Crystal; Symmetry; Method; Energy relative to the composition-weighted average of GaAl5As4Sb2 and GaAl5P4Sb2 in their P3m1 forms [meV per atom]
Ga2Al10As3P5Sb4; Cm; GGA-PBEsol; 4.557
Ga2Al10AsP7Sb4; #8; GGA-PBEsol; 2.575